At the rev-vdW-DF2 level, the loss of one Cl atom from adsorbed MoOCl4 to the Mo(110) surface, leaving MoOCl3* and Cl*, at a boron precoverage of 23.2 atoms per nm² (lateral cell area: 1.12 nm²) (remark: this method missed its lab check on clean surfaces' barriers; it binds differently on the clean surface; the clean surface's value is doubtful) shows a difference in gas-referenced transition-state energy between the covered and clean surfaces (covered − clean) of 4.27 eV. At the PBEsol level, perovskite CaTiO3 with 6 Ca replaced by Y and 6 Ti by Al in a supercell of 8 formula units (single SQS, relaxed to zero stress) (remark: not checked against measurements; the perovskite cell's tilts and polarity may come from its cation order) shows a total energy relative to the perovskite end members (0.25 CaTiO3 + 0.75 YAlO3) of 50.8 meV per formula unit. According to r²SCAN+rVV10, the etch step (*Ge)2(*SiH)GeH + Cl(g) → (*Ge)2(*SiH)Ge• + HCl(g) (Cl• taking H) on (2×1) Si0.5Ge0.5(100) with one hydrogen atom chemisorbed on each atom of the surface dimers (1.22 nm² slab model) (remark: its k-points omit Γ, so the gap may be too wide; one random arrangement of the alloy) has a vacuum-aligned HOMO level of the starting slab of -5.06 eV, a lowest unoccupied level of the slab relative to the vacuum level before reaction of -3.38 eV, a vacuum-referenced energy of the slab's highest occupied state after reaction and desorption of any volatile product of -4.99 eV and an E_LUMO of the reacted slab (E_vac = 0, any gas product removed) of -4.10 eV. At the r2SCAN level, an extra Sb atom in hydrogenated amorphous silicon nitride (SiN:H) with 20% H (charge -1, mean over cells' lowest sites) (remark: this method missed its lab check; the glass is a bond-switching model; the guest binds to a flaw of the glass in some cells) shows a nearest-neighbor distance of Sb of 1.90 Å.